DFT results

| Formula | System | Theory | Remark | Gibbs free energy of association of the separated reactants into the reactant complex at 25 °C [kJ/mol] | Free energy of the Zr–Cl bond-forming transition state TS1 relative to the isolated reactants at 25 °C [kJ/mol] | ΔG(separated reactants → intermediate) at 25 °C, with the bond still intact and a new ligand other than water on the metal [kJ/mol] | ΔG_TS2 relative to the free reactants (Zr-O breaking, T = 25 °C) [kJ/mol] | Gibbs free energy change from the separated reactants to the product complex at 25 °C [kJ/mol] |
|---|---|---|---|---|---|---|---|---|
| Zr–O bond cleavage in Zr(OH)₂F-OZr(OH)₃ (a cluster model of ZrO₂) by HCl in aqueous solution | 3 further explicit waters, etchant at 1 mol/L, its parts already together, a path on which the metal first binds the new group | ωB97M-V/C-PCM//B3LYP-D4 | this method missed its lab check; includes the metal's uptake of water; the metal may hold too few waters; forms with a further bridge, which can be much lower, were left out | -127.5 | -118.1 | -183.9 | -117.7 | -139.6 |